Calculated properties

[r²SCAN+rVV10] N,N'-dimethyl-2,4-pentanediimine (enamine) adsorbed on bare Cu(111), intact molecule, surface coverage 1.14 nm^-2: shortest bond from adsorbate C to surface Cu = 2.33 Å, shortest bond from adsorbate N to surface Cu = 2.15 Å, largest change in C-C bond length on adsorption = 0.028 Å, largest change in C-N bond length on adsorption = 0.013 Å, largest change in N-H bond length on adsorption = -0.012 Å